Computed values

formula; symmetry; case; functional; remark; result
Rh2BaSb; R-3m; substitutional Pb impurity at the Sb site, on 1 of 8 sublattice sites; MACE-MPA-0 (machine-learned potential); -; substitution energy E_sub 1.42 eV
Au7Cd2Ag; Cm; -; DFT (PBEsol); -; formation energy from the elements -0.12 eV per atom
SrAg2Te2; C2/c; -; r2SCAN+D3(BJ)-ATM; -; directional harmonic mean hole mass ⟨1/m_h*⟩⁻¹ 0.445 m_e
NbYSi; P4/nmm; -; OFR2; doubtful: it includes the strain energy of another functional's geometry; formation energy from the elements -0.66 eV per atom
In2Au3PdNi3; Cm; -; r2SCAN meta-GGA; -; average volume per atom 15.4 Å³ per atom
Zr5NiSb3; P63/mcm; Ta substituting for Zr (8-fold site), 1 in 20; HSE12s; -; electronic density of states near the Fermi level (within about 0.4 eV) 0.466 states/eV per atom
AuMg2BaSi; I4mm; (100) surface, film thickness 6.8 Å; r2SCAN meta-GGA; doubtful; electronic density of states near the Fermi level (within about 0.2 eV) 0.543 states/eV per atom
Al7Ga2W2; C2/m; -; r2SCAN+SOC; -; formation energy from the elements -0.05 eV per atom
sudovikovite (PtSe2); -; substitutional vanadium impurity at the Pt site, on 1 of 9 sublattice sites; r2SCAN meta-GGA; -; "electronic density of states near the Fermi level (within about 0.4 eV) 0.230 states/eV per atom; spin polarization P close to the Fermi level 33.25 %; net spin magnetisation per cell 1.897 μB; largest single-site spin moment (m_max) 1.797 μB"
Sn2Pd3Ca2; R3m; substitutional Na impurity at the Ca site (11-fold site), 25% Na doping; MS0; -; electronic density of states near the Fermi level (within about 0.4 eV) 0.450 states/eV per atom
Ga2IrSc; Cmcm; (110) surface, film thickness 3.8 Å; rMS-RPBEl; -; work function φ 3.63 eV
PtTe; P42/mmc; (101) surface, 13.6 Å film; r2SCAN+SOC; -; valence band maximum below the vacuum level 4.90 eV
GaRhY; Pnma; -; r2SCAN+SOC; doubtful: it includes the strain energy of another functional's geometry; formation energy from the elements -0.95 eV per atom
BiSn8Ba3; P3m1; -; MACE-MPA-0 (machine-learned potential); -; "isotropic shear modulus μ (Hill approximation) 9.12 GPa; Young's modulus E in the Hill approximation 25.17 GPa; elastic tensor component C11 49.33 GPa; elastic tensor component C12 33.28 GPa; elastic tensor component C13 27.87 GPa; elastic tensor component C33 41.09 GPa"
SnCuZr; P31m; neutral Sn vacancy defect (6-fold site), 27-atom supercell, elemental reference states; HSE06 hybrid DFT; doubtful: it includes the strain energy of another functional's geometry; ΔE_f 2.77 eV
InZnSc; P63mc; -; HSE06 hybrid DFT; doubtful: it includes the strain energy of another functional's geometry; formation energy from the elements -0.46 eV per atom
SnGe3S2Se2; R3m; -; DFT (PBEsol); without LO-TO splitting; highest-frequency Γ mode without LO–TO splitting 247 cm⁻¹
In3AsS3; P1; substitutional Ge impurity at the As site, on 1 of 4 sublattice sites; r2SCAN meta-GGA; -; "a-axis lattice constant 4.013 Å; lattice constant b 7.227 Å; unit-cell parameter c 7.221 Å; average distance from the impurity site to the 4 nearest atoms 2.597 Å; relative variation of the volume per atom 0.571 %"
RuIr3; P63/mmc; (0001) surface, 10.9 Å film; DFT (PBEsol); -; surface energy per unit area 2.71 J m-2
Ir6TiMg5; -; (001)-oriented film, ~13 Å slab cut parallel to {110} of the cubic parent structure, with In occupying the outermost Mg sites; HSE06 hybrid DFT; -; theoretical band gap E_g 0.00 eV
BaSb3; C2/m; substitutional Sn impurity at the Sb site (3-fold site), on 1 of 24 sublattice sites; SOGGA; -; substitution energy E_sub 0.00 eV
WLa2N4; Fddd; -; rev-vdW-DF2; doubtful: it includes the strain energy of another functional's geometry; formation energy from the elements -1.40 eV per atom
VKCl6; F-43m; (110) surface, film thickness 13.6 Å; HSE06 hybrid DFT; -; theoretical minimum direct band gap 2.017 eV
SrPdAs; Cmcm; -; r2SCAN meta-GGA; -; bulk elastic modulus 71 GPa